With DFT (PBE), we obtain for VTaO4 (space group Cmmm) an atomic volume of 11.3 Å³/atom.

Calculations on Fe6PtNi (space group P4/mmm, tetragonal) (ε_biax = -2.25% in the (110) plane) with DFT (PBEsol) yield an atomic volume of 11.6 Å³/atom.

Calculations on In2Al2As2SbP (space group P1) (P1 order with 56% unlike pairs) with DFT (PBE) yield an atomic volume of 27.2 Å³/atom.

With DFT (PBE), we obtain for TaNb6P7 (space group P-6m2, hexagonal) an atomic volume of 16.0 Å³/atom.